When a Se vacancy with added N near the interface of amorphous HfO2 on monolayer WSe2 (d = 1.6 Å from interface 1 into ML WSe₂) is calculated with HSE06+D3(BJ) (remark: one site in one model; one charge is only metastable; this method missed its lab check), the (+1/0) charge transition level above the VBM of monolayer WSe₂ is -0.15 eV.